Computed values

TiMnCu2S4 (Fmm2) by DFT-PBEsol => magnetic moment 0.00 μB per atom
Al2Co7 (P-3m1) by DFT-PBEsol => magnetic moment 1.07 μB per atom
VNiO4 (P2/c), -1.5% uniaxial strain along [010] by DFT-PBEsol => magnetic moment 0.15 μB per atom
MnBaAs (P4/nmm), at 4.5 GPa by HSEsol (remark: doubtful: it relaxed to a cell whose proportions differ from the given one's by over 8%) => magnetic moment 1.35 μB per atom